Calculated properties

Within DLPNO-CCSD(T)/CBS//B3LYP-D4 plus ωB97M-V/SMD solvation, the formation of Si(OH)4 and TiF3(OH) from H2O and TiF3(OSi(OH)3) in an aqueous medium (pure water as a continuum only, non-dissociated solutes at 1 mol/L) (remark: checked against only a few measurements) is found to have a Gibbs energy of reaction at 25 °C of 0.3 kJ/mol.
Within PBE0-D3(BJ)/SMD//B3LYP-D4, the reaction HF + GeF2(OH)(GeH3) → GeH4 + GeF3(OH) in aqueous solution (pure water as a continuum only, non-dissociated solutes at 1 mol/L) (remark: checked against only a few measurements; the continuum hydrates HF too weakly) is found to have a Gibbs energy of reaction at 25 °C of 18.7 kJ/mol.
Within r²SCAN-D4/SMD//B3LYP-D4, the reaction HF + SiF3(PH2) → SiF4 + PH3 in aqueous solution (pure water as a continuum only, non-dissociated solutes at 1 mol/L) (remark: checked against only a few measurements; the continuum hydrates HF too weakly) is found to have a Gibbs energy of reaction at 25 °C of -105.2 kJ/mol.
Within r²SCAN-D4/SMD//B3LYP-D4, the reaction CH3C(O)OOH + SiF3(SbH2) → CH3COOH + SiF3(OSbH2) in aqueous solution (pure water as a continuum only, non-dissociated solutes at 1 mol/L) (remark: checked against only a few measurements) is found to have a Gibbs energy of reaction at 25 °C of -420.6 kJ/mol.
the aqueous reaction NH2OH + GeH2(OH)(GeH3) → GeH2(OH)(ONH2) + GeH4 (undissociated molecules at 1 mol/L in pure water, no explicit solvent) was studied in ωB97M-V/SMD//B3LYP-D4 (remark: checked against only a few measurements), where its Gibbs energy of reaction at 25 °C equals -10.2 kJ/mol and its electronic energy of reaction equals -5.3 kJ/mol.
the aqueous reaction H4F2N2Si2 (SMILES F[Si]1(F)N[SiH2]N1) + H2O → SiF2(OH)(NHSiH2NH2) (undissociated molecules at 1 mol/L in pure water, no explicit solvent) was studied in r²SCAN-D4/SMD//B3LYP-D4 (remark: checked against only a few measurements), where its Gibbs energy of reaction at 25 °C equals -105.7 kJ/mol.
the reaction H2O + AlCl2(SbH2)(H2O) → AlCl2(OH)(H2O) + SbH3 in aqueous solution (pure water as a continuum only, non-dissociated solutes at 1 mol/L) was studied in LC-ωPBE-D3(BJ)/SMD//B3LYP-D4 (remark: checked against only a few measurements), where its Gibbs energy of reaction at 25 °C equals -75.9 kJ/mol.